Computed values

## the gas-phase dissociation SeOCl⁻ → SeO + Cl⁻
ωB97M-V//ωB97X-D3(BJ) results
remark: not checked against measurements; a ground state's spin is unsure
dissociation energy at 0 K: 0.83 eV

## amorphous Ga-Zn oxide (Ga:Zn = 1:5), Ga atom (bonded to 4 O; 3.78 Å from the defect) at an O vacancy holding one H (charge +1; as H on metal; the missing O was bonded to 4 Zn; nearest metals Zn at 1.8 Å, Zn at 1.9 Å, Zn at 1.9 Å, Zn at 2.7 Å and Ga at 3.8 Å)
LAK on r2SCAN geometries results
remark: such values missed their lab check; a learned potential made the glass
quadrupole coupling C_Q of ⁷¹Ga: 29.7 MHz

## chlorine-passivated (2×1) reconstruction of the silicon (001) surface, outside the reaction site, reaction GeH3C4H9(g) → GeH2C4H9* + H* (dissociative adsorption) at the two atoms of one dimer (bare Si and bare Si), 2.36 nm² slab cell
rev-vdW-DF2//r2SCAN+rVV10 results
remark: not checked against measurements
adsorption energy before reaction (negative if bound): -1.02 eV
reaction energy (from the separated reactants to the product): -2.20 eV
reaction energy (from the separated reactants to the product, at the best site found): -2.60 eV

## thermal ALD of RhSi on Si-terminated MnP-type RhSi(011) (axes b < a < c) from [RhCl(PF3)2]2, then SiH2I2, doses: 10 Pa for 2 s then 100 Pa for 10 s, with 5 s purges
a mean-field microkinetic model on rev-vdW-DF2 (worse than guessing on published processes) results
remark: this model missed its lab check; growth from the precursor alone may be false; some by-products' volatility is assumed; saturation is unsure, as dense layers rebuild the surface; by-products leave only because the model's crowding weakens their binding; self-limited growth
net Rh growth per cycle (300 °C): 4.5 atoms/nm²
net Si growth per cycle (300 °C): 6.0 atoms/nm²

## substitutional S on Ni sites at the (111) twin boundary of MnP-type NiSi, solute replacing Ni at 2.2 Å from the GB plane, coverage of 1 atom per 1.14 nm²
r2SCAN results
remark: not checked against measurements
segregation energy from a substitutional site in bulk NiSi (negative if bound): -0.49 eV

## interstitial H near the Al2O3/Al0.25Ga0.75N(0001) interface, 5.0 Å into the Al0.25Ga0.75N from interface 2, the N face, (000-1), of Al0.25Ga0.75N against Al2O3, bonded to 1 Ga + 1 N at charge +1, bonded to 1 Al + 2 Ga at charge -1
HSE06 results
remark: one site in one model; shallow levels aren't counted
stable charge with the Fermi level at the VBM of Al0.25Ga0.75N: 1 e
stable charge with the Fermi level at the CBM of Al0.25Ga0.75N: -1 e

## gas-phase reaction e + PCl2Br → PClBr + Cl⁺ + 2e
ωB97M-V//ωB97X-D3(BJ) results
remark: not checked against measurements
thermochemical threshold energy at 0 K: 16.28 eV

## gas-phase dissociative ionization e⁻ + GeMe3F → GeMe2F + CH3⁺ + 2 e⁻
r2SCAN-D4//ωB97X-D3(BJ) results
remark: not checked against measurements
thermochemical threshold energy at 0 K: 13.35 eV

## gaseous Mo(PF3)5, name: pentakis(trifluorophosphine)molybdenum
ωB97M-V//ωB97X-D3(BJ) results
remark: not checked against measurements
vertical ionization energy: 9.00 eV
adiabatic ionization energy: 8.26 eV
vertical electron affinity: 2.15 eV
adiabatic electron affinity: 2.63 eV
anion vertical detachment energy: 3.16 eV

## hydroxylated α-cristobalite SiO2(101) (single silanols, 4.9 OH/nm²), intact adsorbed SiMe3(NHSiMe3), adsorbate coverage of 0.61 per nm²
r2SCAN on r2SCAN+rVV10 geometries results
shift of the vacuum level by the adsorbate (relative to the adsorbate-free surface): -0.48 eV

## lanthanum-doped wurtzite AlN (33.3% of cation sites), (0001) film, -1% biaxial strain, one Al32La16N48 SQS
r2SCAN+rVV10 results
effective coordination number of Al: 3.9
mean bond length of Al: 1.924 Å
effective coordination number of La: 4.0
mean bond length of La: 2.366 Å
effective coordination number of N: 3.0
mean bond length of N: 1.948 Å

## Cu self-adatom at a close-packed step on Cu(100), Si impurities filling alternate edge positions
RPBE results
remark: the added element's arrangement is assumed
energy at the step's foot relative to the terrace: -0.257 eV

## anatase (titania), tungsten at the titanium position (W_Ti)
r2SCAN with HSE06 band edges results
remark: a further charge may be stable
highest stable charge: 2 e
lowest stable charge: 1 e

## amorphous Si3N4 with 4.3×10¹⁴ cm⁻² NH2 and 4.3×10¹⁴ cm⁻² NH, reaction N-H* + Ru(EtCp)(NC4H4) → N-Ru(EtCp)* + pyrrole (Ru(EtCp)(NC4H4) = (ethylcyclopentadienyl)(pyrrolyl)ruthenium) at a full inhibitor layer of acetic acid (bound by AcOH + NH2* → C2H3O2* + NH3; 4.3 per nm²), A = 1.16 nm², P = 10 Pa
transition-state theory on r2SCAN+rVV10 results
remark: not checked against measurements; its edge-sharing tetrahedra may be unusually reactive; one patch of a glass that a learned potential made; the slab has a lower form; with estimated vibrations
Arrhenius activation energy of the reaction from the adsorbed state (250 °C): 2.11 eV
log10 of the prefactor of the reaction from the adsorbed state in s⁻¹ (250 °C): 12.2
log10 of the rate constant of the reaction from the adsorbed state in s⁻¹ (250 °C): -8.1
log10 of the reverse rate constant in s⁻¹ (250 °C): 7.9
Arrhenius activation energy of desorption of the gaseous product (250 °C): 1.05 eV
log10 of the prefactor of desorption of the gaseous product in s⁻¹ (250 °C): 18.7

## decomposition of adsorbed Ti(CH3C(CH2)CH3)Br3 into adsorbed TiBr3 and adsorbed CH3C(CH2)CH3 on the Al-terminated (110) surface of Al3Ti
rev-vdW-DF2 results
remark: this method puts whole depositions too far uphill; the program warned about an electronic state
reaction energy (each species adsorbed separately): 0.05 eV

## amorphous mixed oxide of indium, gallium and zinc in the atomic proportions 2:2:1, Ga atom (bonded to 5 O at 1.87 to 2.09 Å), undefected host, quenched structure no. 3
HSE06 on r2SCAN geometries results
remark: such values missed their lab check; a learned potential made the glass
quadrupole coupling C_Q of ⁷¹Ga: -20.8 MHz

## amorphous Ta2O5 with 4.7 OH per nm², reaction O-H* + Hf(OiPr)4 → O-Hf(OiPr)3* + iPrOH (Hf(OiPr)4 = tetraisopropoxohafnium), 1.27 nm² cell
HSE06-D3(BJ)//r2SCAN+rVV10 results
remark: not checked against measurements; one patch of a glass that a learned potential made; the path is probably at a poor site; the slab has a lower form
reaction energy (from the separated reactants to the adsorbed products): -2.31 eV
reaction energy (from the separated reactants to the separated products): -1.68 eV
reaction energy (from the separated reactants to the separated products, with the surface annealed): -2.32 eV
desorption energy of the gaseous product: 0.63 eV

## monoclinic hafnium dioxide, cadmium at the hafnium position (Cd_Hf), net magnetization 1 μB (q = +1), 0 μB (q = 0)
HISS results
remark: the same atoms are lower as another defect
mass-weighted displacement ΔQ between the charge states (+1/0): 3.36 amu^½ Å
largest displacement of an atom between the charge states (+1/0): 0.17 Å

## bare ruthenium(0001), reaction Hf(NEtMe)4 → C12H31HfN4* + H* (by C-H scission; Hf(NEtMe)4 = tetrakis(ethylmethylamido)hafnium) at a full inhibitor layer of 3-hexyne (bound by hexyne → C6H9* + ½ H2; 3.2 per nm²), lateral cell area: 1.57 nm²
optB88-vdW//r2SCAN+rVV10 results
remark: not checked against measurements
transition-state energy (relative to the separated reactants): 1.14 eV
activation barrier (from the adsorbed state): 2.20 eV
shift of the transition-state energy by the inhibitor (inhibited less uninhibited surface, each at its best site): 3.77 eV
reaction energy (from the separated reactants to the adsorbed products): 0.58 eV

## an adlayer of atomic C on Si/Ti-terminated Ti5Si3(0001), 1.44 nm² cell
RPBE//rev-vdW-DF2 results
remark: not checked against measurements; its magnetic state may differ from rev-vdW-DF2's
mean formation energy per adsorbate (2.1 per nm², against CH4(g) and H2(g)): -0.79 eV

## wurtzite ZnO with Be on 8.33% of the cation sites, stress-free, one quasi-random Zn44Be4O48 cell, single domain
HSE06 results
remark: not checked against measurements
piezoelectric constant e33: 1.12 C/m²
piezoelectric constant e31: -0.55 C/m²
piezoelectric constant e15: -0.42 C/m²
piezoelectric constant e31,f of a clamped film: -1.07 C/m²

## the gas-phase dissociative electron attachment e⁻ + Ge(OH)(Me-amd) → Ge(Me-amd) + OH⁻, Me-amd: N,N'-dimethylacetamidinato
r2SCAN-D4//ωB97X-D3(BJ) results
remark: not checked against measurements
thermochemical threshold energy at 0 K: 2.38 eV

## amorphous mixed oxide of indium, gallium and zinc in the atomic proportions 1:1:4, O atom (bonded to 1 In and 2 Zn; to 1 In and 3 Zn without the defect; 2.42 Å from the defect) at interstitial H (charge -1; as a hydroxyl; nearest metals Zn at 2.4 Å, Zn at 2.6 Å, Zn at 2.6 Å, Ga at 2.7 Å and In at 2.7 Å)
r2SCAN results
remark: not checked against measurements; a learned potential made the glass; the structure isn't a minimum in HSE06; it may ionize in a larger cell; metals trap two of the electrons, and in HSE06 such forms are almost never as stable as charge +1; without the cell's charged background, about 0.2 eV higher per unit of positive charge; with the core hole its sign may differ
initial-state O 1s binding-energy shift (relative to its element's mean in the defect-free film): -0.33 eV
initial-state O 1s binding-energy shift (relative to the same atom without the defect): -0.49 eV

## gas-phase ion-pair formation e⁻ + RhCp(CO)(PMe3) → RhCp(PMe3)⁻ + CO⁺ + e⁻
r2SCAN-D4//ωB97X-D3(BJ) results
remark: not checked against measurements
thermochemical threshold energy at 0 K: 15.88 eV